Computed values

At the DFT-LDA level, WMoN2(11-20) in P3m1, no. 156 (film 8.7 angstroms in thickness) shows a work function Φ of 4.29 eV.